{"compound": "Ba0.5Pb0.5Zr0.5Hf0.5O3/SrHfO3 heterojunction (substrate: PbHfO3(001))", "method": "a dielectric-dependent hybrid with spin–orbit coupling", "valence-band offset (first layer minus the second layer) [eV]": 0.862, "calculated band gap of the first layer [eV]": 4.32, "calculated band gap of the second layer [eV]": 6.43}
{"compound": "AgNbO3/PbSn0.5Ti0.5O3 heterojunction (substrate: PbHf0.75Ge0.25O3(001))", "method": "a dielectric-dependent hybrid with spin–orbit coupling", "valence-band offset (first layer minus the second layer) [eV]": 0.128, "calculated band gap of the first layer [eV]": 2.20, "calculated band gap of the second layer [eV]": 3.16}
{"compound": "BaZr0.5Ti0.5O3/BaZrO3 heterojunction (substrate: BaZrO3(001))", "method": "a dielectric-dependent hybrid with spin–orbit coupling", "valence-band offset (first layer minus the second layer) [eV]": 0.392, "calculated band gap of the first layer [eV]": 3.89, "calculated band gap of the second layer [eV]": 5.16}
{"compound": "AgNbO3/KTa0.25Nb0.75O3 heterojunction (substrate: AgNbO3(001))", "method": "a dielectric-dependent hybrid with spin–orbit coupling", "valence-band offset (first layer minus the second layer) [eV]": 0.834, "calculated band gap of the first layer [eV]": 2.26, "calculated band gap of the second layer [eV]": 3.10}